DFT results

FeIr4 (I4/m) was studied in r2SCAN, where its E_f equals -0.08 eV per atom.

NaCl-type strontium monoxide was studied in vdW-DF-cx, where its E_f equals -2.90 eV per atom. Experimentally, it has a formation enthalpy of -590.4 kJ/mol, or -3.06 eV/atom (298 K).

Within r2SCAN, BaOsGa3 (Pm-3m) is found to have an E_f of -0.47 eV per atom.

Tl2TiTeO6 (R3) was studied in r2SCAN+rVV10, where its E_f equals -1.76 eV per atom.

Within PBEsol, LaPdAs (P6_3/mmc) is found to have an E_f of -1.26 eV per atom.

BaPtSn3 (I4mm) was studied in r2SCAN, where its E_f equals -0.73 eV per atom.

Within HSE06, Ba15CaHf4Ti12O48 (R3m) is found to have an E_f of -3.28 eV per atom.

Y20MnSi11 (Amm2) was studied in r2SCAN, where its E_f equals -0.70 eV per atom.

dialuminum tritelluride (Al2Te3) (Cc) was studied in r2SCAN, where its E_f equals -0.55 eV per atom. Measurements on Al2Te3 (phase not stated) find a formation enthalpy of -78 kcal/mol, or -0.676 eV/atom (298 K, combustion microbomb calorimetry).

Within r2SCANh, Y7V8MoO32 (C2) is found to have an E_f of -3.13 eV per atom.

Within r2SCAN, ilmenite-type MnSnO3 (R-3) is found to have an E_f of -1.87 eV per atom.

orthorhombic BaCu2Se2 was studied in r2SCAN, where its E_f equals -1.05 eV per atom.